1. ZrHfO₄ (P2₁), F_{O} defect, ordered alloy, Wyckoff position 2a, neighbors: 2 Zr + 1 Hf + 1 O, mean distance 2.21 Å: DFT-HSE06 (remark: a charge may not be stable; the host's gap may be too narrow; this method missed its lab check) transition level above valence band (+1/0) 5.26 eV, transition level below conduction band (+1/0) 0.48 eV
2. GeSi₃ (P4̄m2), Ba_{Ge} defect, chemically ordered alloy: DD-RSH-CAM (remark: a charge may not be stable; this method missed its lab check) transition level above valence band (-1/-2) 0.84 eV, transition level below conduction band (-1/-2) 0.05 eV
3. BN (F-43m), Ni on B's site, in its lowest form at each charge: DFT-r2SCAN (remark: not checked against measurements) transition level above valence band (+1/0) 0.09 eV, pressure coefficient of the transition level's height above the valence band (+1/0) 3 meV/GPa, pressure coefficient of the transition level's depth below the conduction band (+1/0) 1 meV/GPa
4. AlN, Clᵢ defect: DFT-HSE06 (remark: a lower state may be missing; not converged with the cell's size; the host's gap may be too narrow; this method missed its lab check) transition level above valence band (+1/-1) 3.08 eV, transition level below conduction band (+1/-1) 2.52 eV
5. γ-InSe, Mgᵢ defect: r2SCAN+rVV10 with HSE06 band edges + a hydrogenic model with r2SCAN's band mass (remark: a lower state may be missing) transition level above valence band (+2/+1) 1.08 eV, transition level below conduction band (+2/+1) 0.08 eV
6. α-GeSe (Pnma), Ta on Ge's site: r2SCAN+rVV10 with HSE06 band edges (remark: spin-orbit coupling matters here, and is left out; less sure for a partly filled d or f shell; a charge may not be stable) transition level above valence band (-1/-2) 1.23 eV, transition level below conduction band (-1/-2) 0.12 eV
7. ZnTe, Sb_{Te} defect: DD-RSH-CAM (remark: spin-orbit coupling matters here, and is left out; not converged with the cell's size; a lower state may be missing; a charge may not be stable; this method missed its lab check) transition level above valence band (+1/0) 0.05 eV, transition level below conduction band (+1/0) 2.75 eV
8. a-In-Ga-Zn-O (In:Ga:Zn = 3:1:1) containing an O_i defect, settles as a peroxide anion when the defect charge is 0, O coordination 1.97 Å (Zn) and 2.04 Å (Ga), partner O coordination 2.09 and 2.19 Å (both In): DFT-HSE06 (remark: a learned potential made the glass; not checked against measurements, and a related check on crystals missed; one site in one model) transition level above valence band (0/-2) 1.82 eV
9. Ni adsorbed on free-standing monolayer 1T-ZrS₂: rev-vdW-DF2 (remark: its spin or shape changed in this method; such values missed their lab check) transition level above valence band (+2/+1) -0.25 eV, transition level below conduction band (+2/+1) 1.39 eV, transition level relative to the vacuum level (+2/+1) -6.85 eV
10. ZnGaInO₄ (P2/m), V_{In}–V_{O}, in the cation-ordered cell, at the In site with 6 O nearest neighbours (average bond 2.19 Å) and the O site with 3 In and 1 Zn nearest neighbours (average bond 2.12 Å), spin moment 1 μB for charge +2 and 2 μB for charge +1, with the charge-+2 state metastable: DFT-HSE06 (remark: may be a broken-symmetry spin state; one charge is never the lowest (negative U); one charge would lose its carrier to a band) transition level above valence band (+2/+1) -0.09 eV, transition level below conduction band (+2/+1) 3.11 eV
11. a vacancy of W in free-standing monolayer 2H-WTe2: DFT-HSE06 (remark: such values missed their lab check) transition level above valence band (+1/0) 0.16 eV, transition level below conduction band (+1/0) 1.36 eV, transition level relative to the vacuum level (+1/0) -4.83 eV, transition level above valence band (0/-1) 0.85 eV, transition level below conduction band (0/-1) 0.68 eV, transition level relative to the vacuum level (0/-1) -4.15 eV
12. monoclinic ZrO₂ (P2₁/c), Ir_{Zr} defect, lowest formation energy configuration for each q: DD-r2SCAN (remark: the spin is unsure; not checked against measurements) transition level above valence band (+1/0) 2.07 eV, pressure coefficient of the transition level's height above the valence band (+1/0) 1 meV/GPa, pressure coefficient of the transition level's depth below the conduction band (+1/0) 0 meV/GPa
13. diamond cubic Si (Fd-3m), interstitial Tc, net spin 1 μB at charge 0 and 2 μB at charge -1: DFT-r2SCAN (remark: this method missed its lab check) transition level above valence band (0/-1) 0.65 eV, transition level below conduction band (0/-1) 0.12 eV
14. m-HfO₂, Hᵢ–Hᵢ, net magnetization 1 μB (q = +1), 0 μB (q = 0), metastable geometry for q = 0: DFT-HSE06 (remark: one charge is never the lowest (negative U)) transition level above valence band (+1/0) 5.45 eV, transition level below conduction band (+1/0) 0.27 eV
15. wurtzite GaN (P63mc), Mg on Ga's site next to interstitial F, in its lowest form at each charge: DFT-r2SCAN (remark: not checked against measurements) transition level above valence band (0/-1) 0.51 eV, pressure coefficient of the transition level's height above the valence band (0/-1) -2 meV/GPa, pressure coefficient of the transition level's depth below the conduction band (0/-1) 38 meV/GPa
16. 2H-WS₂ (P6₃/mmc), As_{W} defect: G0W0@r2SCAN + r2SCAN+rVV10 relaxation energies (remark: not converged with the cell's size; not checked against measurements) transition level above valence band (0/-1) 0.44 eV
17. V_Sn in free-standing monolayer SnS (puckered): r2SCAN+rVV10 (remark: one charge is never the lowest in HSE06 (negative U); an unsure charge correction; such values missed their lab check) transition level above valence band (+2/+1) -0.19 eV, transition level below conduction band (+2/+1) 2.06 eV, transition level relative to the vacuum level (+2/+1) -5.14 eV
18. 4H-SiC (P63mc), Ta on Si's site, on the quasi-cubic site of Si, net spin 1 μB at charge 0 and 2 μB at charge -1: DFT-HSE06 transition level above valence band (0/-1) 3.12 eV, transition level below conduction band (0/-1) 0.02 eV
19. beta-Si₃N₄, Cᵢ defect, net magnetization 1 μB (q = +1), 2 μB (q = 0), metastable geometry for q = 0: DFT-HSE06 transition level above valence band (+1/0) 3.02 eV, transition level below conduction band (+1/0) 2.75 eV
20. alpha-Al₂O₃, Irᵢ defect, spin magnetic moments of 1 and 0 μB in charge states +2 and +1, respectively: DD-r2SCAN transition level above valence band (+2/+1) 5.74 eV, transition level below conduction band (+2/+1) 4.41 eV
21. an adatom of Au on free-standing monolayer MoS2 (2H) under 2% biaxial tension: dielectric-dependent range-separated hybrid r2SCAN (remark: such values missed their lab check) transition level above valence band (+1/0) 0.80 eV, transition level below conduction band (+1/0) 1.44 eV, transition level relative to the vacuum level (+1/0) -5.71 eV, transition level above valence band (0/-1) 2.26 eV, transition level below conduction band (0/-1) -0.02 eV, transition level relative to the vacuum level (0/-1) -4.25 eV
22. Sn vacancy (V_Sn) in an unsupported 1T-SnS₂ monolayer: r2SCAN+rVV10 (remark: the same atoms are lower as another defect; one charge is never the lowest in HSE06 (negative U); such values missed their lab check) transition level above valence band (+2/+1) 0.14 eV, transition level below conduction band (+2/+1) 1.81 eV, transition level relative to the vacuum level (+2/+1) -6.97 eV, transition level above valence band (+1/0) 0.35 eV, transition level below conduction band (+1/0) 1.60 eV, transition level relative to the vacuum level (+1/0) -6.76 eV
23. anatase TiO₂ (I4₁/amd), Cr_{Ti} defect, lowest formation energy configuration for each q: DFT-HSE06 (remark: not checked against measurements) transition level above valence band (+1/0) 1.24 eV, pressure coefficient of the transition level's height above the valence band (+1/0) -8 meV/GPa, pressure coefficient of the transition level's depth below the conduction band (+1/0) 6 meV/GPa
24. diamond (C), Na_{C} defect, lowest formation energy configuration for each q: DFT-HSE06 (remark: the spin is unsure) transition level above valence band (0/-1) 3.31 eV, pressure coefficient of the transition level's height above the valence band (0/-1) 1 meV/GPa, pressure coefficient of the transition level's depth below the conduction band (0/-1) 4 meV/GPa